## near-interface N_O in an a-HfO₂/a-InGa₃Zn₂O₈ stack, 6.4 Å into the amorphous InGa3Zn2O8 from interface 1, at a site bonded to 2 Ga + 1 In
HSE06 results
remark: one site in one model; this method missed its lab check
transition level above valence band of amorphous InGa3Zn2O8 (+1/0): 1.62 eV
transition level below conduction band of amorphous InGa3Zn2O8 (+1/0): 1.24 eV
transition level above valence band of amorphous HfO2 (+1/0): 1.25 eV
transition level below conduction band of amorphous HfO2 (+1/0): 4.30 eV
transition level above valence band of amorphous InGa3Zn2O8 (0/-1): 1.75 eV
transition level below conduction band of amorphous InGa3Zn2O8 (0/-1): 1.11 eV

## N_O with added H near the a-Al₂O₃/a-InGa₃Zn₂O₈ interface, 0.2 Å into the amorphous InGa3Zn2O8 from interface 1
r2SCAN results
remark: one site in one model; the glass itself may hold the carrier; the passivant doesn't stay bonded at the defect; includes a wider rearrangement of the stack; an unsure charge correction; its depth differs with its charge; the same calculation in HSE06 missed its lab check
transition level above valence band of amorphous InGa3Zn2O8 (+6/+4): 0.42 eV